Simulation summary

fluorinated rutile SnO$_2$ (110) facet with 9.3 × 10¹⁴ F atoms/cm², ligand transfer F* + BCl3 → Cl* + BFCl2, which hands Cl to a top Sn atom (originally bonded to 5 O and 1 F), 1.29 nm² cell by r2SCAN+rVV10 (remark: its electronic state is in doubt; sensitive to the slab's thickness) -> chlorine-tin distance in the transition-state geometry, for the bond that forms 3.07 Å, boron-fluorine distance in the transition-state geometry, for the bond that forms 1.52 Å, boron-chlorine distance in the transition-state geometry, for the bond that breaks 1.88 Å, fluorine-tin distance in the transition-state geometry, for the bond that breaks 2.13 Å, lower bound for the TS imaginary mode (magnitude) 85 cm-1